First-principles data

[r2SCAN+rVV10] (Ta2O5)0.266(TeO2)0.734 glass (remark: a learned potential made the glass; this method failed its lab check; its conductivities tend to be low): κ at 300 K in the Allen-Feldman model = 0.547 W/m·K, thermal diffusivity a (T = 300 K) = 0.265 mm²/s
[r2SCAN+rVV10] (SnO2)0.696(In2O3)0.242(SiO2)0.062 glass (remark: a learned potential made the glass; this method failed its lab check; its conductivities tend to be low): κ at 300 K in the Allen-Feldman model = 0.762 W/m·K, thermal diffusivity a (T = 300 K) = 0.315 mm²/s
[r2SCAN+rVV10] amorphous Si49C23N19H9 at 2.643 g/cm³ (remark: a learned potential made the glass; this method failed its lab check; its conductivities tend to be low): κ at 300 K in the Allen-Feldman model = 1.10 W/m·K, thermal diffusivity a (T = 300 K) = 0.551 mm²/s
[r2SCAN+rVV10] (SiO2)0.437(HfO2)0.414(La2O3)0.149 glass (remark: a learned potential made the glass; this method failed its lab check; its conductivities tend to be low): κ at 300 K in the Allen-Feldman model = 0.612 W/m·K, thermal diffusivity a (T = 300 K) = 0.288 mm²/s
[r2SCAN+rVV10] (Ta2O5)0.37(HfO2)0.342(ZrO2)0.288 glass (remark: a learned potential made the glass; this method failed its lab check; its conductivities tend to be low): κ at 300 K in the Allen-Feldman model = 0.758 W/m·K, thermal diffusivity a (T = 300 K) = 0.323 mm²/s
[r2SCAN+rVV10] Al2O3–Y2O3 glass (69 mol% Al2O3, 31 mol% Y2O3) (remark: a learned potential made the glass; this method failed its lab check; its conductivities tend to be low): κ at 300 K in the Allen-Feldman model = 1.08 W/m·K, thermal diffusivity a (T = 300 K) = 0.457 mm²/s
[r2SCAN+rVV10] (CaO)0.529(B2O3)0.257(Al2O3)0.213 glass (remark: a learned potential made the glass; this method failed its lab check; its conductivities tend to be low): κ at 300 K in the Allen-Feldman model = 0.826 W/m·K, thermal diffusivity a (T = 300 K) = 0.386 mm²/s
[r2SCAN+rVV10] (In2O3)0.538(GeO2)0.369(ZrO2)0.092 glass (remark: a learned potential made the glass; this method failed its lab check; its conductivities tend to be low): κ at 300 K in the Allen-Feldman model = 0.737 W/m·K, thermal diffusivity a (T = 300 K) = 0.303 mm²/s